Q: What does r2SCAN give for an antimony vacancy (VSb) in zinc-blende GaSb (F-43m) (in the q = -1 charge state) (remark: metastable, as the same atoms form a lower defect)?
A: The Bader charge of Ga (mean over 3 atoms 2.1 Å from the defect's centre) is 0.25 e, the Bader charge of Ga (one atom 2.2 Å from the defect's centre) is 0.24 e, the Bader charge of Sb (mean over 4 atoms 4.0 Å from the defect's centre) is -0.30 e, the Bader charge of Sb (mean over 8 atoms 4.3 Å from the defect's centre) is -0.33 e and the Bader charge of Ga (mean over 4 atoms 5.2 Å from the defect's centre) is 0.29 e.

Q: What does r2SCAN give for a carbon–titanium defect pair (CO–TiGa) in beta-Ga2O3 (charge state +1, O site with 3 Ga neighbours at 1.84–1.94 Å and Ga site with 6 O neighbours at 1.94–2.07 Å)?
A: The Bader charge of Ga (one atom 3.2 Å from the defect's centre) is 2.00 e, the Bader charge of O (one atom 3.7 Å from the defect's centre) is -1.30 e, the Bader charge of O (one atom 3.8 Å from the defect's centre) is -1.30 e, the Bader charge of Ga (one atom 4.0 Å from the defect's centre) is 1.98 e, the Bader charge of O (one atom 4.5 Å from the defect's centre) is -1.29 e and the Bader charge of O (one atom 4.6 Å from the defect's centre) is -1.29 e.

Task: estimate the r2SCAN result for Ga migration by the interstitial mechanism in IrO2 (P42/mnm).
Answer: Bader charge of Ga (at the transition state) 1.88 e, magnetic moment of Ga (at the transition state) 0 μB, relaxation volume (at the transition state) 13.1 Å³ and shortest Ga-O distance (at the transition state) 1.84 Å

Task: estimate the r2SCAN result for a vacancy of P next to interstitial H in zinc-blende GaP (F-43m) (charge 0, atom: Ga with 1 H at 1.90 Å and 3 P at 2.32 to 2.41 Å, 1.9 Å from the defect) (remark: the vacancy's electrons may be shared out unevenly).
Answer: Bader charge of Ga (ground state) 0.81 e and change in the Bader charge of Ga (from the perfect crystal) 0.01 e

Q: What does r2SCAN give for gallium interstitial migration in RhSi (Pnma) (lattice parameters b < a < c)?
A: The Bader charge of Ga (in the lowest state) is 0.51 e, the magnetic moment of Ga (in the lowest state) is 0 μB, the relaxation volume (in the lowest state) is 16.9 Å³, the shortest Ga-Si distance (in the lowest state) is 2.35 Å and the shortest Ga-Rh distance (in the lowest state) is 2.40 Å.

Q: What does r2SCAN give for gallium in place of an tantalum atom in amorphous Ta50N32O18 (mean of the per-site values) (remark: a learned potential made the glass)?
A: The Bader charge of Ga is 0.22 e, the Bader volume of Ga is 13.7 Å³, the magnetic moment of Ga is 0 μB and the distance from Ga to its nearest atom is 2.06 Å.

Q: What does r2SCAN give for an added Ga atom in a-Ta50Si20N30 (initially placed in the largest voids and relaxed, averaged over sites) (remark: a learned potential made the glass)?
A: The Bader charge of Ga (at rest) is -0.25 e, the Bader volume of Ga (at rest) is 15.6 Å³, the magnetic moment of Ga (at rest) is 0 μB and the distance from Ga to its nearest atom (at rest) is 2.30 Å.

Task: estimate the r2SCAN result for Ga on Os's site in Os (P63/mmc).
Answer: Bader charge of Ga 0.66 e, magnetic moment of Ga 0 μB, relaxation volume 0.6 Å³ and shortest Ga-Os distance 2.70 Å

Q: What does r2SCAN give for a boron–gallium defect pair (BC–GaSi) in 4H-SiC (4H polytype, charge 0, on the C site with 4 Si at 1.89 Å and the Si site with 4 C at 1.89 to 1.90 Å, atom: Ga with 3 C at 1.96 Å and 1 B at 2.30 Å, part of the defect)?
A: The Bader charge of Ga (ground state) is 1.15 e.

Q: What does r2SCAN on r2SCAN+rVV10 geometries give for a Ga atom (bonded to 3 C, and to F of the surface) of intact adsorbed GaMe3 on F-covered AlN(0001) (3 F per 4 topmost Al) (at a coverage of 1.00/nm²) (remark: the slab has an unscreened polarization field; at best metastable, as a reacted form is lower; a bond of the surface opens)?
A: The Bader charge of Ga (ground state) is 1.45 e, the Bader charge of Ga (with the core hole, counting its charge) is 1.73 e and the adsorbate's gain of Bader electrons with the core hole (which overstates the charge transfer) is 0.19.

Q: What does r2SCAN give for a gallium atom occupying a phosphorus lattice site (GaP) in cubic InP (F-43m) (charge +4, atom: Ga with 3 P at 2.70 Å and 6 In at 3.07 to 3.41 Å, part of the defect)?
A: The Bader charge of Ga (ground state) is 0.33 e.

Q: What does r2SCAN give for the gallium interstitial (Ga_i) in Nb4N3 (I4/mmm)?
A: The Bader charge of Ga is -0.85 e, the magnetic moment of Ga is 0 μB, the relaxation volume is 14.0 Å³ and the shortest Ga-Nb distance is 2.37 Å.